DFT results

r2SCAN run on Ru2Rh [P-3m1], neutral point defect V(Ru) (next to 12 Ru), 54-atom supercell finished: average displacement of first-nearest-neighbor atoms away from the defect site = -0.012 Å, maximum host-atom displacement Δr_max = 0.057 Å